one Cl atom on free-standing monolayer 1H-MoS2 with two S vacancies, one in each face and as close as they can be by transition-state theory on HSE06-D3(BJ) on r²SCAN+rVV10 geometries (remark: not checked against measurements; bonds of the sheet break open; rough, by a factor of ten or more; no tunnelling) => base-10 logarithm of the through-sheet barrier-crossing rate in s⁻¹ (from the landing position, 25 °C) -37.7, base-10 logarithm of the through-sheet barrier-crossing rate in s⁻¹ (from the landing position, 400 °C) -9.7
one Si atom on free-standing graphene with a divacancy rebuilt as three pentagons and three heptagons by transition-state theory on HSE06-D3(BJ) on r²SCAN+rVV10 geometries (remark: not checked against measurements; bonds of the sheet break open; rough, by a factor of ten or more; no tunnelling) => base-10 logarithm of the through-sheet barrier-crossing rate in s⁻¹ (from the landing position, 25 °C) -47.5, base-10 logarithm of the through-sheet barrier-crossing rate in s⁻¹ (from the landing position, 400 °C) -14.1
one P atom on free-standing monolayer h-BN with a single B vacancy whose 3 rim atoms are replaced by O by transition-state theory on RPBE-D3(0) on r²SCAN+rVV10 geometries (remark: not checked against measurements; bonds of the sheet break open; the atom probably desorbs more easily than it passes; assumes that the spin changes freely; rough, by a factor of ten or more; no tunnelling) => base-10 logarithm of the through-sheet barrier-crossing rate in s⁻¹ (from the landing position, 25 °C) -25.2, base-10 logarithm of the through-sheet barrier-crossing rate in s⁻¹ (from the landing position, 400 °C) -5.4
one Se atom on free-standing monolayer h-BN with a single B vacancy whose 3 rim atoms are replaced by O by transition-state theory on r²SCAN+rVV10 (remark: not checked against measurements; bonds of the sheet break open; the atom probably desorbs more easily than it passes; rough, by a factor of ten or more; no tunnelling) => base-10 logarithm of the through-sheet barrier-crossing rate in s⁻¹ (from the landing position, 25 °C) -48.8, base-10 logarithm of the rate prefactor in s⁻¹ for passing through the sheet from the landing position, T = 25 °C 11.6, base-10 logarithm of the through-sheet barrier-crossing rate in s⁻¹ (from the landing position, 400 °C) -15.1, base-10 logarithm of the rate prefactor in s⁻¹ for passing through the sheet from the landing position, T = 400 °C 11.6